Relaxed structures from a DFT study of Mn on Ge's site at the 90° Shockley partial in Ge (Fd-3m)

They can include metastable forms and reference structures, such as a clean host or a free molecule. Learned potentials proposed many of the starting structures, and made any amorphous part.

The defect in the dipole's cell (Ge575Mn, charge -2, net moment 5 μB), relaxed in r2SCAN:
576
Lattice="19.6782 -19.7375 0.0104 21.9969 19.7375 -0.0297 0 0 16.0607" pbc="T T T"
Ge 20.508 -16.854 0.015
Ge 22.788 -16.018 0.013
Ge 15.736 -13.565 0.012
Ge 22.697 -13.559 0.009
Ge 18.053 -12.738 0.014
Ge 24.975 -12.693 0.007
Ge 11.026 -10.282 0.017
Ge 18.021 -10.272 0.009
Ge 24.949 -10.25 0.003
Ge 20.341 -9.454 0.007
Ge 20.37 -6.994 0.008
Ge 27.268 -6.992 -0.006
Ge 15.737 -6.152 0.002
Ge 22.691 -6.175 0.003
Ge 29.575 -6.185 0.016
Ge 8.61 -6.149 0.009
Ge 15.84 -3.684 0.002
Ge 22.791 -3.72 0.003
Ge 29.595 -3.739 0.021
Ge 3.826 -2.879 0.021
Ge 18.21 -2.874 0.002
Ge 25.109 -2.895 -0.005
Ge 18.528 -0.422 0.009
Ge 1.127 0.415 0.031
Ge 20.862 0.42 -0.011
Ge 35.533 2.828 0.005
Ge 7.674 2.916 -0.005
Ge 21.165 2.872 0.002
Ge 14.358 3.018 0.017
Ge 30.668 3.59 0.027
Ge 23.517 3.686 0.002
Ge 37.832 3.706 -0.004
Ge 16.66 3.764 0.003
Ge 30.699 6.073 0.017
Ge 16.724 6.201 0.006
Ge 23.624 6.151 -0.001
Ge 19.031 7.004 -0.002
Ge 25.972 6.955 0.002
Ge 33.013 6.962 -0.009
Ge 25.983 9.425 -0.002
Ge 12.16 9.456 -0.015
Ge 19.049 9.453 0.001
Ge 28.315 10.25 0.01
Ge 14.459 10.257 0.022
Ge 21.355 10.279 -0.007
Ge 21.314 12.737 -0.01
Ge 28.288 12.729 -0.004
Ge 16.717 13.511 -0.016
Ge 23.618 13.565 -0.011
Ge 23.519 16.025 -0.013
Ge 18.89 16.837 -0.016
Ge 31.907 -2.972 0.148
Ge 3.492 -0.415 0.082
Ge 7.949 0.448 0.071
Ge 14.43 12.69 0.055
Ge 13.924 0.64 0.274
Ge 32.462 -0.625 0.674
Ge 11.605 0.648 1.305
Ge 34.777 -0.62 1.72
Ge 11.043 3 1.841
Ge 12.197 -6.083 1.943
Ge 12.234 -3.579 1.875
Ge 28.77 -0.435 1.906
Ge 24.349 0.416 1.925
Ge 27.063 3.629 1.949
Ge 8.718 7.068 1.937
Ge 17.053 -16.851 2.022
Ge 19.345 -16.014 2.025
Ge 19.237 -13.556 2.018
Ge 26.126 -13.527 1.998
Ge 14.507 -12.794 2.02
Ge 21.539 -12.731 2.015
Ge 14.506 -10.296 2.011
Ge 21.505 -10.274 2.011
Ge 28.378 -10.248 1.981
Ge 16.842 -9.461 2.02
Ge 30.692 -9.493 2
Ge 9.836 -9.441 2.024
Ge 23.807 -9.438 2.013
Ge 30.681 -7.075 2.006
Ge 16.878 -6.981 2.022
Ge 23.835 -6.988 2.01
Ge 9.843 -6.932 2.013
Ge 19.221 -6.168 2.018
Ge 26.144 -6.166 2.003
Ge 5.031 -3.692 2.034
Ge 19.33 -3.699 2.021
Ge 26.236 -3.714 2
Ge 35.212 -3.01 2.006
Ge 21.677 -2.871 2.008
Ge 28.547 -2.9 2.049
Ge 7.353 -2.829 2.043
Ge 14.679 -2.816 1.987
Ge 21.979 -0.414 1.99
Ge 17.494 0.424 2.038
Ge 39.365 0.421 1.985
Ge 4.266 2.886 2.014
Ge 17.721 2.882 2.015
Ge 24.676 2.875 2.018
Ge 34.198 3.528 2.022
Ge 20.043 3.702 2.01
Ge 6.51 3.768 1.98
Ge 13.272 3.897 1.997
Ge 27.113 6.099 2.022
Ge 34.167 6.053 1.991
Ge 20.152 6.16 2.007
Ge 13.301 6.302 2.01
Ge 29.485 6.899 2.023
Ge 15.611 7.035 2.013
Ge 22.475 6.987 2.002
Ge 29.507 9.405 2.013
Ge 15.612 9.463 2.024
Ge 22.503 9.451 2.004
Ge 17.905 10.281 2.007
Ge 24.825 10.276 2.001
Ge 17.863 12.726 2.005
Ge 24.793 12.743 2
Ge 20.151 13.556 1.999
Ge 27.114 13.576 2.002
Ge 20.047 16.007 1.99
Ge 22.326 16.848 1.992
Ge 22.013 19.311 2.002
Ge 32.967 -6.273 2.099
Ge 15.18 -0.385 2.084
Ge 4.668 0.434 2.088
Ge 31.749 2.796 2.094
Ge 32.945 -3.849 2.155
Ge 7.083 -0.358 2.196
Ge 31.069 0.389 2.391
Ge 11.741 -0.358 3.608
Ge 35.758 0.357 3.826
Ge 11.129 -2.766 3.91
Ge 38.17 -0.435 3.935
Ge 27.667 0.4 3.915
Ge 9.887 3.854 3.861
Ge 9.875 6.277 3.92
Ge 20.518 -16.849 4.031
Ge 22.795 -16.009 4.032
Ge 15.732 -13.582 4.022
Ge 22.693 -13.559 4.023
Ge 18.051 -12.749 4.025
Ge 24.98 -12.728 4.017
Ge 11.005 -10.31 4.026
Ge 18.025 -10.282 4.022
Ge 24.941 -10.285 4.015
Ge 20.346 -9.458 4.02
Ge 27.233 -9.465 3.998
Ge 13.332 -9.431 4.009
Ge 20.38 -6.996 4.018
Ge 27.235 -7.039 4.008
Ge 13.351 -6.926 3.986
Ge 29.547 -6.312 4.015
Ge 22.699 -6.163 4.016
Ge 8.681 -6.058 4.031
Ge 15.712 -6.131 4.027
Ge 29.566 -3.91 4.02
Ge 36.327 -3.767 4.039
Ge 22.805 -3.705 4.011
Ge 15.789 -3.649 4.035
Ge 8.669 -3.537 4.024
Ge 3.797 -2.889 4.031
Ge 18.183 -2.863 4.03
Ge 25.126 -2.878 4.004
Ge 3.474 -0.424 4.036
Ge 25.355 -0.42 3.975
Ge 1.148 0.425 4.01
Ge 20.875 0.416 4.031
Ge 28.122 2.847 4.027
Ge 35.515 2.831 3.988
Ge 14.294 2.906 3.981
Ge 21.154 2.873 4.024
Ge 7.623 3.015 4.013
Ge 16.606 3.711 4.018
Ge 23.498 3.691 4.003
Ge 37.829 3.686 3.999
Ge 16.701 6.165 4.02
Ge 23.627 6.162 4.009
Ge 32.994 6.917 4.008
Ge 19.012 6.982 4.011
Ge 25.969 6.996 4.004
Ge 12.162 7.072 4.013
Ge 19.038 9.435 4.01
Ge 12.154 9.491 4.02
Ge 25.996 9.469 4.015
Ge 14.466 10.249 4.039
Ge 21.342 10.268 4.011
Ge 28.341 10.289 4.01
Ge 21.304 12.727 4.008
Ge 28.337 12.786 4.005
Ge 16.715 13.528 4.022
Ge 23.607 13.554 4.005
Ge 23.499 16.011 3.999
Ge 18.896 16.85 3.997
Ge 18.503 -0.409 4.087
Ge 14.036 0.444 4.063
Ge 30.595 3.563 4.13
Ge 30.639 6.071 4.072
Ge 14.445 12.671 4.072
Ge 31.789 -2.995 4.176
Ge 8.05 0.626 4.3
Ge 31.225 -0.637 4.692
Ge 10.359 0.639 5.342
Ge 28.908 -0.637 5.729
Ge 34.884 -0.448 5.949
Ge 39.348 0.412 5.942
Ge 10.92 2.981 5.869
Ge 17.031 -16.861 6.038
Ge 19.331 -16.028 6.041
Ge 19.228 -13.567 6.035
Ge 26.126 -13.511 6.038
Ge 14.551 -12.745 6.028
Ge 21.532 -12.741 6.033
Ge 14.526 -10.265 6.014
Ge 21.496 -10.283 6.031
Ge 28.387 -10.259 6
Ge 9.835 -9.45 6.036
Ge 23.799 -9.455 6.022
Ge 30.688 -9.465 6.038
Ge 16.86 -9.447 6.026
Ge 16.892 -6.977 6.022
Ge 23.819 -7.007 6.024
Ge 30.68 -7.045 6.045
Ge 9.841 -6.944 6.034
Ge 19.234 -6.165 6.024
Ge 26.124 -6.2 6.016
Ge 12.189 -6.094 6.01
Ge 26.183 -3.764 6.016
Ge 5.013 -3.713 6.028
Ge 19.345 -3.703 6.023
Ge 12.219 -3.59 5.985
Ge 28.487 -3.018 5.999
Ge 21.692 -2.871 6.021
Ge 35.164 -2.917 6.026
Ge 7.315 -2.825 6.019
Ge 21.99 -0.417 6.033
Ge 24.326 0.424 6.008
Ge 4.275 2.899 6.027
Ge 17.697 2.874 6.033
Ge 24.634 2.88 6.021
Ge 13.23 3.74 5.995
Ge 20.026 3.697 6.024
Ge 27.014 3.681 6.035
Ge 34.313 3.659 6.023
Ge 6.524 3.792 6.042
Ge 34.227 6.137 6.012
Ge 13.269 6.185 6.004
Ge 20.144 6.16 6.022
Ge 27.104 6.154 6.022
Ge 8.735 7.046 5.956
Ge 15.575 6.991 6.027
Ge 22.471 6.981 6.015
Ge 29.464 6.954 6.05
Ge 15.594 9.431 6.042
Ge 22.499 9.445 6.018
Ge 29.494 9.443 6.029
Ge 17.896 10.249 6.018
Ge 24.818 10.275 6.02
Ge 17.866 12.692 6.014
Ge 24.783 12.739 6.015
Ge 20.146 13.558 6.012
Ge 27.106 13.559 6.011
Ge 20.053 16.016 6.008
Ge 22.335 16.855 6.007
Ge 22.035 19.321 5.981
Ge 32.976 -6.261 6.085
Ge 32.945 -3.837 6.136
Ge 14.631 -2.816 6.068
Ge 6.803 -0.386 6.128
Ge 4.5 0.431 6.067
Ge 17.32 0.428 6.096
Ge 31.982 2.803 6.124
Ge 14.894 -0.348 6.203
Ge 32.6 0.386 6.422
Ge 10.227 -0.391 7.621
Ge 27.954 0.344 7.845
Ge 10.849 -2.805 7.916
Ge 36.034 0.383 7.922
Ge 9.89 3.84 7.912
Ge 20.518 -16.854 8.045
Ge 22.795 -16.017 8.043
Ge 15.736 -13.565 8.043
Ge 22.7 -13.558 8.04
Ge 18.055 -12.736 8.044
Ge 24.978 -12.692 8.037
Ge 11.005 -10.303 8.047
Ge 18.023 -10.269 8.04
Ge 24.951 -10.249 8.033
Ge 13.342 -9.458 8.025
Ge 20.345 -9.448 8.038
Ge 27.253 -9.431 8.007
Ge 13.376 -6.969 8.001
Ge 20.377 -6.985 8.038
Ge 27.271 -6.991 8.023
Ge 15.731 -6.16 8.032
Ge 22.702 -6.16 8.033
Ge 29.578 -6.189 8.045
Ge 8.61 -6.148 8.04
Ge 36.317 -3.792 8.009
Ge 8.526 -3.671 8.028
Ge 15.834 -3.69 8.033
Ge 22.809 -3.697 8.034
Ge 18.207 -2.878 8.032
Ge 25.142 -2.872 8.024
Ge 18.524 -0.425 8.039
Ge 25.523 -0.426 7.958
Ge 38.338 -0.433 7.985
Ge 20.859 0.418 8.02
Ge 28.203 2.814 7.995
Ge 35.523 2.823 8.035
Ge 7.674 2.916 8.025
Ge 21.151 2.872 8.033
Ge 14.349 3.019 8.046
Ge 23.502 3.697 8.033
Ge 37.828 3.706 8.026
Ge 16.648 3.766 8.033
Ge 30.644 6.082 8.046
Ge 16.72 6.203 8.036
Ge 23.612 6.161 8.031
Ge 9.867 6.262 7.965
Ge 32.995 6.927 8.021
Ge 12.168 7.031 8.007
Ge 19.026 7.008 8.029
Ge 25.957 6.971 8.036
Ge 12.163 9.45 8.013
Ge 25.979 9.442 8.03
Ge 19.045 9.457 8.031
Ge 21.35 10.283 8.023
Ge 28.315 10.255 8.041
Ge 21.312 12.741 8.021
Ge 28.287 12.734 8.026
Ge 16.718 13.51 8.013
Ge 23.614 13.575 8.019
Ge 23.517 16.032 8.017
Ge 18.89 16.837 8.014
Ge 29.606 -3.742 8.051
Ge 3.826 -2.877 8.051
Ge 3.494 -0.414 8.112
Ge 1.129 0.415 8.062
Ge 7.949 0.448 8.101
Ge 30.622 3.576 8.071
Ge 14.459 10.257 8.051
Ge 14.431 12.69 8.084
Ge 31.918 -2.979 8.181
Ge 13.921 0.64 8.305
Ge 32.472 -0.633 8.71
Ge 11.602 0.647 9.336
Ge 34.786 -0.626 9.753
Ge 12.232 -3.58 9.905
Ge 11.04 3 9.873
Ge 17.061 -16.85 10.045
Ge 19.352 -16.013 10.049
Ge 19.24 -13.556 10.047
Ge 26.127 -13.528 10.029
Ge 14.503 -12.798 10.049
Ge 21.541 -12.73 10.044
Ge 14.501 -10.3 10.041
Ge 21.507 -10.272 10.041
Ge 28.38 -10.25 10.011
Ge 16.84 -9.464 10.05
Ge 30.695 -9.502 10.026
Ge 23.809 -9.437 10.042
Ge 30.687 -7.086 10.03
Ge 23.837 -6.985 10.041
Ge 9.842 -6.933 10.043
Ge 19.221 -6.168 10.047
Ge 26.147 -6.166 10.032
Ge 12.195 -6.086 9.974
Ge 26.237 -3.712 10.037
Ge 35.215 -3.016 10.038
Ge 21.679 -2.872 10.039
Ge 14.676 -2.817 10.017
Ge 21.972 -0.416 10.021
Ge 28.796 -0.444 9.994
Ge 24.348 0.407 9.974
Ge 39.367 0.421 10.016
Ge 4.269 2.886 10.046
Ge 17.709 2.881 10.041
Ge 24.66 2.863 10.031
Ge 34.168 3.525 10.033
Ge 27.065 3.632 10.03
Ge 20.028 3.705 10.036
Ge 6.512 3.768 10.011
Ge 13.269 3.896 10.03
Ge 34.157 6.049 10.027
Ge 27.124 6.119 10.035
Ge 20.146 6.163 10.036
Ge 13.3 6.301 10.042
Ge 15.609 7.036 10.045
Ge 22.469 6.992 10.038
Ge 8.719 7.067 9.967
Ge 29.504 9.417 10.048
Ge 22.499 9.456 10.033
Ge 17.904 10.282 10.039
Ge 24.818 10.29 10.03
Ge 17.862 12.726 10.037
Ge 24.789 12.754 10.027
Ge 20.15 13.557 10.03
Ge 27.114 13.578 10.034
Ge 20.047 16.007 10.021
Ge 22.326 16.85 10.023
Ge 22.014 19.312 10.032
Ge 9.836 -9.444 10.058
Ge 16.876 -6.983 10.052
Ge 32.969 -6.277 10.129
Ge 5.031 -3.69 10.064
Ge 19.33 -3.7 10.05
Ge 28.55 -2.91 10.07
Ge 7.353 -2.828 10.074
Ge 15.177 -0.386 10.114
Ge 4.669 0.434 10.119
Ge 17.49 0.423 10.068
Ge 29.49 6.91 10.077
Ge 15.611 9.463 10.055
Ge 32.949 -3.853 10.192
Ge 7.083 -0.357 10.227
Ge 31.698 2.768 10.161
Ge 31.091 0.355 10.453
Ge 11.741 -0.359 11.639
Ge 11.129 -2.766 11.94
Ge 35.76 0.354 11.858
Ge 9.887 3.854 11.894
Ge 15.733 -13.581 12.05
Ge 24.98 -12.729 12.046
Ge 24.941 -10.285 12.044
Ge 20.346 -9.458 12.049
Ge 27.233 -9.466 12.026
Ge 13.332 -9.431 12.04
Ge 20.379 -6.996 12.048
Ge 27.236 -7.04 12.037
Ge 13.35 -6.926 12.016
Ge 29.551 -6.322 12.033
Ge 22.698 -6.164 12.046
Ge 29.574 -3.922 12.042
Ge 22.804 -3.706 12.043
Ge 25.124 -2.88 12.04
Ge 25.356 -0.422 12.025
Ge 38.171 -0.437 11.965
Ge 1.148 0.425 12.041
Ge 27.673 0.385 11.984
Ge 35.517 2.829 11.997
Ge 14.294 2.907 12.012
Ge 21.151 2.872 12.035
Ge 7.623 3.015 12.046
Ge 16.605 3.711 12.049
Ge 23.495 3.69 12.034
Ge 37.83 3.687 12.009
Ge 23.628 6.16 12.036
Ge 9.874 6.277 11.952
Ge 32.994 6.917 12.047
Ge 19.011 6.982 12.044
Ge 25.971 6.992 12.039
Ge 12.162 7.072 12.045
Ge 19.038 9.435 12.041
Ge 25.996 9.466 12.026
Ge 21.342 10.268 12.044
Ge 28.341 10.289 12.048
Ge 21.304 12.727 12.039
Ge 28.337 12.786 12.036
Ge 23.607 13.554 12.037
Ge 23.499 16.011 12.03
Ge 18.897 16.849 12.028
Ge 20.517 -16.849 12.061
Ge 22.795 -16.01 12.062
Ge 22.693 -13.559 12.053
Ge 18.052 -12.749 12.052
Ge 11.005 -10.31 12.061
Ge 18.025 -10.282 12.051
Ge 8.681 -6.058 12.062
Ge 15.712 -6.131 12.057
Ge 36.328 -3.768 12.073
Ge 15.788 -3.649 12.064
Ge 8.669 -3.537 12.054
Ge 3.797 -2.889 12.062
Ge 18.182 -2.863 12.059
Ge 3.474 -0.424 12.067
Ge 18.501 -0.41 12.115
Ge 14.035 0.444 12.094
Ge 20.873 0.416 12.064
Ge 28.125 2.833 12.103
Ge 30.639 6.069 12.124
Ge 16.701 6.165 12.05
Ge 12.154 9.491 12.051
Ge 14.466 10.247 12.071
Ge 14.446 12.669 12.105
Ge 16.716 13.526 12.054
Ge 31.793 -2.997 12.211
Ge 30.599 3.562 12.208
Ge 8.05 0.626 12.331
Ge 31.209 -0.65 12.763
Ge 10.36 0.638 13.373
Ge 28.894 -0.678 13.802
Ge 10.922 2.98 13.901
Ge 14.532 -10.26 14.045
Ge 28.386 -10.258 14.03
Ge 26.119 -6.209 14.045
Ge 12.191 -6.092 14.041
Ge 12.221 -3.589 14.015
Ge 28.48 -3.051 14.012
Ge 7.315 -2.826 14.05
Ge 34.881 -0.448 13.981
Ge 39.346 0.411 13.972
Ge 24.641 2.884 14.032
Ge 13.232 3.741 14.029
Ge 34.356 3.666 14.032
Ge 27.099 6.116 14.035
Ge 34.239 6.144 14.048
Ge 13.269 6.187 14.036
Ge 20.149 6.157 14.05
Ge 8.733 7.047 13.987
Ge 22.477 6.976 14.049
Ge 22.503 9.44 14.046
Ge 24.825 10.262 14.046
Ge 17.866 12.692 14.046
Ge 24.787 12.729 14.041
Ge 20.147 13.556 14.044
Ge 27.106 13.557 14.043
Ge 20.054 16.015 14.04
Ge 22.335 16.853 14.039
Ge 22.034 19.32 14.012
Ge 17.022 -16.862 14.062
Ge 19.324 -16.029 14.066
Ge 19.225 -13.568 14.065
Ge 26.125 -13.511 14.069
Ge 14.557 -12.738 14.057
Ge 21.529 -12.744 14.062
Ge 21.492 -10.287 14.06
Ge 23.795 -9.461 14.051
Ge 30.686 -9.46 14.067
Ge 9.834 -9.449 14.071
Ge 16.863 -9.444 14.055
Ge 16.893 -6.975 14.052
Ge 23.815 -7.015 14.054
Ge 30.677 -7.04 14.075
Ge 9.842 -6.944 14.064
Ge 32.975 -6.262 14.117
Ge 19.234 -6.165 14.054
Ge 26.173 -3.776 14.052
Ge 5.013 -3.714 14.058
Ge 19.344 -3.703 14.053
Ge 21.688 -2.871 14.052
Ge 35.163 -2.916 14.057
Ge 14.633 -2.815 14.098
Ge 21.993 -0.419 14.062
Ge 4.5 0.431 14.098
Ge 17.323 0.429 14.126
Ge 24.323 0.426 14.057
Ge 4.272 2.899 14.059
Ge 17.707 2.874 14.059
Ge 20.04 3.694 14.051
Ge 27.004 3.652 14.119
Ge 6.521 3.792 14.074
Ge 29.459 6.939 14.104
Ge 15.576 6.99 14.059
Ge 15.594 9.43 14.075
Ge 29.496 9.429 14.063
Ge 17.897 10.248 14.05
Ge 32.945 -3.84 14.171
Ge 6.803 -0.387 14.159
Ge 14.896 -0.347 14.233
Ge 32.046 2.839 14.188
Ge 32.608 0.406 14.456
Ge 10.228 -0.392 15.652
Ge 27.881 0.379 15.84
Ge 10.85 -2.805 15.947
Ge 9.89 3.841 15.942
Ge 27.25 -9.431 16.038
Ge 13.386 -6.956 16.031
Ge 36.316 -3.791 16.041
Ge 25.526 -0.475 15.989
Ge 38.335 -0.433 16.016
Ge 36.033 0.386 15.953
Mn 28.305 2.808 16.034
Ge 9.867 6.263 15.995
Ge 12.166 7.036 16.039
Ge 13.355 -9.44 16.055
Ge 8.526 -3.672 16.059
